Simulation summary

Crystal; System; Functional; Remark; Ionization potential (IP) [eV]
Ga2SeS; 2D slab; GGA-PBE; doubtful; 5.57
SnSe2; 2D slab; GGA-PBEsol; -; 5.98
Ge2TeSe; 2D slab, ε = +2% along the shortest lattice translation, zero transverse strain; RPBE; doubtful; 4.43
ScBCO; 2D slab, using the GaBCO cell parameters; DFT-LDA; doubtful; 5.07